Computed values

Task: estimate the RPBE//r²SCAN+rVV10 result for the reaction PH3(g) → PH2* + H* (dissociative adsorption) at the two atoms of one dimer (bare As and bare As) on clean GaAs(001)-c(4×4)β surface (the dimer is the middle one of its block, 1.28 nm² cell) (remark: r2SCAN+rVV10 missed its lab check on barriers; other bonds change too).
Answer: reverse barrier 0.59 eV